{"compound": "Li4CuGa2SbS8", "space_group": "P-42m", "system": "(103) surface", "method": "DFT-r2SCAN", "remark": "may be polar", "surface energy σ [J m⁻²]": 0.55}
{"compound": "VW4Ge3", "space_group": "I4/mcm", "system": "(211) slab", "method": "DFT-r2SCAN", "surface energy σ [J m⁻²]": 1.83}
{"compound": "normal spinel MgAl2O4", "method": "DD-RSH-CAM", "calculated excess of the smallest direct bandgap over the fundamental bandgap at the DD-RSH-CAM level [eV]": 0.01}
{"compound": "Cu16Cd7AlSn7MoTe24Se8", "space_group": "Cm", "method": "r²SCAN+rVV10", "maximum local moment m_max [μB]": 1.88, "net magnetization [T]": 0.02}
{"compound": "Ti2GaGe3", "space_group": "Pmma", "method": "DFT-r2SCAN", "volume per atom [Å3/atom]": 15.9}
{"compound": "NdTeF", "space_group": "P4/nmm", "method": "r²SCAN+rVV10", "modulus of rigidity [GPa]": 43, "Young's modulus E [GPa]": 110}
{"compound": "Zr5Pb3O", "space_group": "P63/mcm", "method": "DFT-r2SCAN", "volume per atom [Å3/atom]": 20.5}
{"compound": "Ag24In7Si", "space_group": "Pm-3m", "system": "(111) slab, slab: large", "method": "RPBE", "H adsorption energy (RPBE) [eV]": 0.14, "Cl adsorption energy (RPBE) [eV]": -0.52, "DFT-RPBE ΔΔE_ads(H − Cl) [eV]": 0.65}
{"compound": "Ac3Cu4Si4", "space_group": "Pmmn", "system": "(001) slab", "method": "DFT-r2SCAN", "surface energy σ [J m⁻²]": 0.43}
{"compound": "ZrPd3", "space_group": "P63/mmc", "system": "(10-10) surface", "method": "DFT-r2SCAN", "surface energy σ [J m⁻²]": 1.72}
{"compound": "LiNi16Ge15", "space_group": "Pm", "method": "DFT-r2SCAN", "density ρ [g/cc]": 7.99, "formation energy ΔE_cp relative to the most competing phases [meV/atom]": 22, "E_coh [eV per atom]": 4.45, "DOS(E_F) [per eV per atom]": 0.26}
{"compound": "PdAu3S4", "space_group": "Cmmm", "method": "a learned potential, on a structure that the potential relaxed and DFT didn't", "V_MLIP (MLIP-relaxed geometry, not DFT-relaxed) [Å3/atom]": 20.48, "MLIP formation energy (MLIP-relaxed structure, no DFT relaxation) [eV per atom]": 0.018, "energy relative to competing phases from a machine-learning potential, on a geometry optimized with the potential but not with DFT [meV/atom]": 142}
{"compound": "half-Heusler MgNiSb", "system": "(110) slab", "method": "DFT-r2SCAN", "H2 adsorption energy ΔE_ads in the molecular state from r2SCAN [eV]": -0.39}
{"compound": "PaPdGa4Sb", "space_group": "P4/mmm", "method": "DFT-r2SCAN", "remark": "the magnetic order is undecided", "total magnetic moment per atom [μ_B/atom]": 0.00}
{"compound": "InSn2(PO4)2F5", "space_group": "P2_1/c", "method": "DFT-r2SCAN", "modulus of rigidity [GPa]": 39, "Young's modulus E [GPa]": 95}
{"compound": "YMn2Si2", "space_group": "I4/mmm", "system": "(001) slab", "method": "DFT-r2SCAN", "NH3 adsorption energy ΔE_ads in the molecular state from r2SCAN [eV]": -0.87}
{"compound": "orthorhombic NaTaO3", "space_group": "Pnma", "system": "(110) surface", "method": "DFT-r2SCAN", "ionization potential (IP) [eV]": 5.58}
{"compound": "Zn4Sb5I", "space_group": "I-4", "method": "r²SCAN+rVV10", "formation energy per atom [eV per atom]": -0.12}
{"compound": "Al6Zr20N15", "space_group": "Amm2", "method": "DFT-PBEsol", "B_0 [GPa]": 190}
{"compound": "Ti3O3N2", "space_group": "Cmcm", "method": "DFT-r2SCAN", "volume per atom [Å3/atom]": 11.4}
{"compound": "TlPd2O4", "space_group": "I4_1/a", "method": "DFT-r2SCAN", "total magnetic moment per atom [μ_B/atom]": 0.00}
{"compound": "Mn2Co2Ni2SnGe", "space_group": "Pmmm", "system": "(112) slab", "method": "DFT-r2SCAN", "surface energy σ [J m⁻²]": 1.65}
{"compound": "VO", "space_group": "Pmmn", "system": "double counting: following, kelvin: 600", "method": "r²SCAN+DMFT at 600 K", "proportion of states on the magnetic ions at the poorer edge of the DMFT band gap, defined as 0 if the gap is absent or set by a broad band [%]": 92}
{"compound": "TiNb3S6", "space_group": "P6_322", "system": "(0001) slab", "method": "r²SCAN+rVV10", "surface energy σ [J m⁻²]": 1.17}